Q: What does RPBE//r2SCAN+rVV10 give for the reaction O-H* + Ga(NMe2)3 → O-Ga(NMe2)2* + HNMe2 (first ligand exchange) on hydroxylated α-Al2O3(0001), with 15.3 bridging OH per nm² (1.37 nm² cell) (remark: r2SCAN+rVV10 missed its lab check on barriers; a lower path may exist)?
A: The ΔE‡ relative to the adsorbed reactants is 0.64 eV and the E$_{TS}$ relative to the separated reactants is 1.19 eV.

Task: estimate the RPBE on r2SCAN geometries result for tin diffusion by exchange with a vacancy in NbC (#225) (replacing niobium, with a niobium-site vacancy as its partner) (remark: not checked against measurements; the ideal crystal is unstable in this method).
Answer: vacancy–solute binding energy, positive for attraction 0.02 eV

Q: What does HISS give for the tungsten-oxygen pair (W$_{In}$–O$_{i}$) in InGaZnO$_{4}$ (#10) (ordered-cation cell, In site, coordination number 6 (O), d$_{avg}$ = 2.19 Å, M = 0 μB (q = +3), M = 1 μB (q = +2), metastable at q = +3) (remark: a lower electronic state was found; one charge is never the lowest (negative U); such values missed their lab check)?
A: The vertical photoluminescence energy for electron capture at charge +3 is 0.51 eV and the vertical hole photoionization energy of the defect in charge state +3 is 3.54 eV.

Q: What does HSE06 on r2SCAN geometries give for an O atom (bonded to 3 Ga; 3.77 Å from the defect) at an O vacancy holding one H (charge -1; as H on metal; the missing O was bonded to 3 Ga; nearest metals Ga at 1.9 Å, Ga at 2.0 Å, Ga at 2.2 Å, Ga at 3.0 Å and Ga at 3.2 Å) in Ga$_{2}$O$_{3}$ with an amorphous structure (remark: such values missed their lab check; a learned potential made the glass; metals trap two of the electrons)?
A: The ¹⁷O quadrupole coupling constant (C_Q) is 3.98 MHz.

Q: What does rev-vdW-DF2 give for the band of the bend of OH bonded to Si (mixed with the Si-O stretch of OH bonded to Si; the higher in wavenumber of 2 such; one mode per cell) at the reacting site after the step O-H* + HfCl4 → O-HfCl3* + HCl on α-quartz SiO2(10-10) with 7.6 vicinal silanols per nm² (1.3 nm² cell) (remark: such values missed their lab check in r2SCAN+rVV10; the product may have lower forms)?
A: The ν̃_harm is 1060 cm-1.

Task: estimate the harmonic transition-state theory on optB88-vdW//rev-vdW-DF2 result for the step Ti(CH$_{3}$CH(CH$_{2}$)O)* → Ti* + CH$_{3}$CH(CH$_{2}$)O* on the Si/Ti-terminated Ti$_{5}$Si$_{3}$(0001) surface (remark: the same calculation in rev-vdW-DF2 missed its lab check on barriers; the barrier may be too low, as DFT didn't follow the whole path).
Answer: log10(k$_{1}$/s⁻¹), forward step, T = 200 °C -1.6, log10(k$_{1}$/s⁻¹), forward step, T = 300 °C 0.9 and log10(k$_{1}$/s⁻¹), forward step, T = 400 °C 2.7

Task: estimate the harmonic transition-state theory on rev-vdW-DF2 result for the reaction chd* → cyclo[CH2CHCHCHCHCH]* + H* on Ru(0001) precovered with 2.5 acac per nm² (1.59 nm² cell, acac: acetylacetonate, chd: 1,3-cyclohexadiene) (remark: this method missed its lab check on clean surfaces' barriers; any barrier to entering the layer is left out; may be too fast, as any rise to the separated fragments isn't counted).
Answer: decadic logarithm of the reactive sticking coefficient at 300 °C in the absence of blocking by the layer 0.0

Task: estimate the PBE0-D3(BJ)/SMD//B3LYP-D4 result for water attack facilitated by NH$_{3}$(aq) on the SiN_x model cluster Si(NH$_{2}$)F$_{2}$-N(SiH$_{3}$)$_{2}$ with rupture of the Si–N bond (3 added explicit waters, c(etchant) = 1 mol/L, associative path instead of the lowest path located) (remark: this method missed its lab check; ωB97M-V's Si-N barriers are far below those from measured etch rates).
Answer: activation free energy at 25 °C (largest rise from the reactants or any earlier minimum) 37.0 kJ mol⁻¹

Task: estimate the RPBE on rescaled r2SCAN geometries result for a freestanding nanowire (growth direction [001], diameter 0.77 nm) of Al$_{3}$Hf (#139) (D0₂₂ structure, 24 atoms per repeat, Al$_{18}$Hf$_{6}$) (remark: partly reconstructed from the ideal cut; functionals differ widely on its moments; its moments gain little, and may vanish with more k-points).
Answer: electronic density of states at the Fermi energy, N(E$_{F}$) 0.815 states/(eV atom)

Task: estimate the DD-r2SCAN + one-dimensional multiphonon theory with HSE06 coupling result for Y on Hf's site next to interstitial H in monoclinic HfO2 (P21/c) (net spin 0 μB at charge 0 and 1 μB at charge -1) (remark: one charge is never the lowest (negative U); from an extrapolated curve; such values missed their lab check badly, and real capture can be far faster).
Answer: σ$_{n}$ (direct multiphonon, 300 K, q = 0) 2.2e-14 cm²

Q: What does HSE give for zirconium diffusing interstitially in rutile SnO$_{2}$ (path: the lowest for long-range travel along one line, charge +4) (remark: not checked against measurements)?
A: The lowest eigenvalue of the saddle-point elastic dipole tensor relative to the orientation-averaged ground state (positive for lattice expansion) is -7.9 eV, the intermediate principal component of the activation elastic dipole, saddle point minus orientation-averaged ground state (positive if it expands the crystal) is 4.5 eV and the maximum eigenvalue of the elastic dipole difference P$_{saddle}$ − ⟨P$_{gs}$⟩, with ⟨ ⟩ the average over orientations (positive = expansive) is 4.5 eV.

Task: estimate the r2SCAN+rVV10//rev-vdW-DF2 result for CH$_{3}$CCH$_{2}$N(CH$_{3}$)CH$_{3}$(a) → N(CH$_{3}$)$_{2}$(a) + CH$_{3}$CCH$_{2}$(a) at the Al-terminated NiAl(100) surface (remark: not checked against measurements).
Answer: reaction energy with each species adsorbed separately -0.73 eV

Q: What does a mean-field microkinetic model on optB88-vdW//rev-vdW-DF2 (worse than guessing on published processes) give for Ir-on-Ir(211) thermal ALD with a CpIr(CH2=CHCH=CH2) half-cycle followed by the O$_{2}$ half-cycle (doses: 10 Pa for 2 s then 100 Pa for 10 s, with 5 s purges) (remark: this model missed its lab check; every site acts as a step edge in the model; the precursor already loosens a ligand as it lands; the model has no sink for the precursor's carbon, so any that stays limits growth; crowding rests on a rough rule; self-limited growth)?
A: The net per-cycle Ir growth at 200 °C is 3.6 atoms/nm² and the net per-cycle Ir growth at 300 °C is 16 atoms/nm².

Task: estimate the LC-ωPBE-D3(BJ)/SMD//B3LYP-D4 with no outer waters result for the aqueous conversion of [TeO(H2PO4)2(OH)3]⁻ (octahedral, singlet, ligand bound by 2 phosphoryl O, protonated at phosphoryl O ×4) to [Te(HPO4)(H2PO4)(OH)4]⁻ (octahedral, singlet, ligand bound by 2 phosphoryl O, protonated at phosphoryl O ×3) (balanced by liquid water; ligand, in any protonation state: phosphate) (remark: not checked against measurements).
Answer: standard-state Gibbs free energy change (25 °C) 3.8 kJ mol⁻¹

Task: estimate the r²SCAN result for Ni at the Rh(111)/TaN(0001) coincidence interface with Ta-terminated WC-type TaN (one solute per 1.00 nm² of interface, lattice-matched at 16:13 surface cells with a 13.9° twist, mismatch strain of 1.5% and 1.5% taken up by TaN) (remark: not checked against measurements; an idealized interface, with no sites tried inside the TaN; the host has moments that may be an artifact; the conductor would break within itself first).
Answer: E$_{seg}$^FS, solute from a bulk substitutional site in Rh to the Rh fracture surface (negative = binding) -0.21 eV

Q: What does HSE06-D3(BJ)//r2SCAN+rVV10 give for the ligand transfer Cl* + Si(CH3)3(NMe2) → NMe2* + SiCl(CH3)3, which hands NMe2 to a top Cu atom (originally bonded to 3 Cl) on (110) CuCl surface (simulation cell with a 1.60 nm² cross-section parallel to the surface) (remark: r2SCAN+rVV10 missed its lab check on barriers; other bonds change too; the product has a lower form; the whole slab distorted, so it may not be the real surface)?
A: The effective activation energy E$_{a}$,eff (largest uphill climb from any state to a later one, desorption included) is 3.42 eV.

Q: What does optB86b-vdW on r2SCAN geometries give for dissolved Al in NbSi2 (P6222) (rich limits set by the pure elements or spontaneous vacancies, ignoring other compounds) (remark: not checked against measurements)?
A: The equilibrium activation energy for diffusion by the interstitial mechanism, relative to its most stable site (Nb-rich limit) is 4.59 eV and the equilibrium activation energy for diffusion by the interstitial mechanism, relative to its most stable site (Si-rich limit) is 3.79 eV.

Task: estimate the PBEsol on r2SCAN geometries result for Ga_i in amorphous WN (largest interstitial voids as initial sites, relaxed, arithmetic mean over sites) (remark: the same calculation in r2SCAN missed its lab check; a learned potential made the glass; some hops end in hardly any well; the glass settled further at some sites; a lower path may be missing; an estimate, as the glass settled further at some sites; other atoms move most in some hops; single hops understate the barrier to diffusion).
Answer: E$_{sol}$(TS) of the lowest-barrier hop, ref. bulk Ga 2.43 eV

Q: What does r2SCAN-D4/SMD//B3LYP-D4 give for the wet-etch step in which HF and H$_{3}$O⁺ in water jointly break the Ti-O bond of the TiO$_{2}$ cluster model Ti(OH)$_{3}$-OTi(OH)$_{3}$ (etchant conc. 1 M, its parts pre-associated, 3 added explicit waters, alternate to the lowest path located, metal takes up the entering group first) (remark: this method missed its lab check; the metal has fewer neighbors than in many solids, so may react far more easily than its film; the metal may hold too few waters; ωB97M-V's barriers on metals are below measured ones; forms with a further bridge, which can be much lower, were left out)?
A: The activation free energy at 25 °C (largest rise from the reactants or any earlier minimum) is 62.1 kJ mol⁻¹.

Q: What does LAK on r2SCAN geometries give for a Ga atom (bonded to 4 O at 1.83 to 1.87 Å) in amorphous In-Ga-Zn-O (In:Ga:Zn = 1:4:1) (defect-free, melt-quenched sample 4) (remark: such values missed their lab check; a learned potential made the glass)?
A: The ⁷¹Ga C_Q is -10.4 MHz.

Task: estimate the r2SCAN+rVV10//rev-vdW-DF2 result for Si$_{3}$H$_{8}$* → SiH$_{3}$SiH$_{2}$SiH$_{2}$* + H* on Si-precovered Co/Si-terminated CoSi(100) (13.7 Si/nm²) (1.17 nm² of surface per periodic cell) (remark: not checked against measurements; the slab's lower magnetic state isn't used).
Answer: reaction energy with each species adsorbed separately -1.11 eV

Q: What does rev-vdW-DF2 give for an ordered monolayer of the phosphonic acid C12H11O3P (R-PO(OH)2 → RPO3H* + ½ H2, R = biphenyl-4-yl) on clean RuAl(110) surface (packing density 3.99 molecules/nm², 2 per supercell) (remark: this kind of calculation missed its lab check; r2SCAN+rVV10's magnetism here may be an artefact; such changes were mostly too negative)?
A: The work-function modification Δϕ due to the coating is -2.25 eV.

Task: estimate the ωB97X-D3(BJ) result for the product complex of the gas-phase ligand exchange Hf(N(CH3)2)4 + Al(CH3)3 → Hf(N(CH3)2)3(CH3) + Al(N(CH3)2)(CH3)2 (in the singlet electronic state).
Answer: r(Al–N) for the bond made in the reaction 1.93 Å and Al-N Mayer bond order (bond formed by the reaction) 0.62

Q: What does ωB97M-V//r2SCAN+rVV10 with a CCSD(T) cluster correction give for the reaction GeH3SiH3(g) + H* → GeH3* + SiH4(g) (exchange with a surface group; the molecule's Ge atom gives one of its own H atoms to the leaving group, and takes the surface's) at a surface Ge atom on (111) face of germanium capped with hydrogen atoms (cell cross-section 1.25 nm² parallel to the surface) (remark: not checked against measurements)?
A: The ΔE$_{ads}$ before reaction (negative if bound) is -0.29 eV, the overall reaction energy, from separated reactants to separated products is -0.50 eV, the product-complex energy relative to the separated reactants (products adsorbed, not yet desorbed) is -0.67 eV and the energy of desorption of the gaseous product is 0.17 eV.

Q: What does HSE06-D3(BJ)//r2SCAN+rVV10 give for the reaction O-H* + TiCl4 → O-TiCl3* + HCl (first ligand exchange) on GaAs(110), with one OH on each top Ga and one H on each top As (1.35 nm² cell) (remark: r2SCAN+rVV10 missed its lab check on barriers; a lower path may exist)?
A: The activation energy with respect to the adsorbed reactant is 0.66 eV, the transition state energy with respect to the isolated reactants is -0.66 eV, the activation energy of the reverse reaction starting from the adsorbed products is 0.54 eV and the maximum uphill energy along the full pathway through desorption, from any state to any later one is 0.66 eV.

Q: What does LAK on r2SCAN geometries give for an O atom (bonded to 1 In and 3 Zn; 3.06 Å from the defect) at interstitial H (charge -1; as H on metal; nearest metals Zn at 1.7 Å, In at 1.9 Å, In at 3.1 Å, Zn at 3.2 Å and In at 3.2 Å) in amorphous In-Ga-Zn oxide (In:Ga:Zn = 4:1:1) (remark: such values missed their lab check; a learned potential made the glass; usually not the lowest form at this charge)?
A: The ¹⁷O quadrupole coupling constant (C_Q) is -1.23 MHz.

Q: What does GGA-PBEsol give for a kink on the close-packed B-type step (triangular microfacet) on the (111) surface of Pt (#225) (unreconstructed kinked (17 19 9) surface with 8.0 Å terraces and a kink every 12.5 Å, mean over Pt sites with CN = 11 (r$_{cut}$ = 3.32 Å))?
A: The average relative bond-length change Δd/d$_{bulk}$ is 0.4 %.

Task: estimate the PBE0-D3(BJ)//ωB97X-D3(BJ) result for the exchange reaction IrCl(CO)$_{3}$(g) + Si$_{2}$H$_{6}$(g) → IrH(CO)$_{3}$(g) + SiH$_{3}$SiH$_{2}$Cl(g) (remark: not checked against measurements).
Answer: enthalpy of the singlet transition state for step 1 of 2 relative to the separated reactants at 298 K 17.8 kJ mol⁻¹

Q: What does LC-ωPBE-D3(BJ)/SMD//B3LYP-D4 give for the aqueous oxidation of the Si-H bond of Si(OSiH$_{3}$)$_{2}$(SiH$_{3}$)-H (a cluster model of silicon's native oxide) by H$_{2}$O$_{2}$ with NH$_{3}$ (stepwise oxidation mechanism, with 3 additional explicit waters, etchant as a preformed complex at 1 M) (remark: this method missed its lab check; the change with temperature is unreliable)?
A: The log10(k$_{Eyring}$/s⁻¹) per bond at 80 °C with 1 mol/L pre-associated etchant is -4.0.

Task: estimate the HSE06 ΔSCF on r2SCAN geometries result for an In atom (neighbours O at 2.14, 2.15, 2.19 and 2.25 Å; H at 1.76 Å; nearest metal Ga at 3.22 Å; 1.76 Å from the defect) at an O vacancy holding one H (charge -1; as H on metal; the missing O was bonded to 1 In, 1 Ga and 1 Zn; nearest metals Zn at 1.7 Å, Ga at 1.9 Å, In at 2.6 Å, Ga at 3.0 Å and Ga at 3.4 Å) in amorphous In-Ga-Zn oxide (In:Ga:Zn = 1:2:1) (remark: not checked against measurements; a learned potential made the glass; it may ionize in a larger cell; metals trap two of the electrons, and in HSE06 such forms are almost never as stable as charge +1; without the cell's charged background, about 0.2 eV higher per unit of positive charge).
Answer: ΔE$_{B}$(In 3d) with respect to the pristine-film In average -0.15 eV

Q: What does r2SCAN with half a core hole give for an O atom (neighbours Ga at 1.84 Å (which has 4 O), Ga at 1.95 Å (3 O), Zn at 2.03 Å (4 O), Zn at 2.38 Å (5 O); 3.26 Å from the defect) at an O vacancy (charge 0; the missing O was bonded to 2 Ga and 1 Zn; nearest metals Ga at 1.5 Å, Ga at 1.5 Å, Zn at 2.3 Å, Ga at 2.9 Å and Ga at 3.3 Å) in amorphous Ga-Zn oxide (Ga:Zn = 2:1) (1 eV broadening, energy scale calibrated to ZnO's measured peak) (remark: not checked against measurements; a learned potential made the glass)?
A: The σ$_{peak}$ (O K-edge absorption, 1st of 3 peaks) is 0.97 Mb, the maximum cross-section σ$_{max}$ of O K-edge absorption peak 2 of 3 is 1.11 Mb and the σ$_{abs}$ at the 3rd of 3 O K-edge peaks is 0.44 Mb.

Q: What does r2SCAN+rVV10 with HSE06 band edges give for interstitial platinum (Pt$_{i}$) in ordered Ga$_{0.5}$Al$_{0.5}$Sb (#115) (ordered alloy, under the most favorable growth conditions for the defect, Δμ_Pt = -1.91 eV relative to the elemental phase) (remark: a lower state may be missing; not checked against measurements)?
A: The ΔE$_{f}$(q = 0) with the Fermi energy at the VBM is 2.67 eV, the ΔE$_{f}$(q = -1) with the Fermi energy at the VBM is 4.14 eV, the ΔE$_{f}$(q = -2) with the Fermi energy at the VBM is 5.30 eV and the formation energy with the Fermi level at midgap is 2.67 eV.